First-principles data

Ti migration by the interstitial mechanism in Ta4N5 (I4/m) was studied in HSE06 on r²SCAN geometries (remark: not checked against measurements), where its upper-bound activation energy for migration in three dimensions equals 5.48 eV.